crystal	system	method	remark	smallest bond length d(O–Zn) [Å]	distance from O to its farthest bonded Zn neighbor [Å]	oxygen–tungsten bond distance to the adsorbate [Å]
bare wurtzite ZnO(10-10)	surface O atom (bonded to 2 Zn, and to W of the adsorbate; level with the adsorbate-free surface's top heavy atom) beside the adsorbed product of the step WF5* → WF4* + F* (earlier: WF6 dissociates at its bond to F), coverage 0.75 per nm²	r2SCAN+rVV10	the product may have lower forms	1.97	2.04	1.91